Crystal; Space group; Method; Site magnetic moment (max.) [μ_B]; Magnetization [T]; abs(P(E_F)) [%]; min(E_non-FM) − E_FM [meV per magnetic atom]
EuPdH2; P4/mmm, tetragonal; r²SCAN; 6.72; 1.58; 48; 5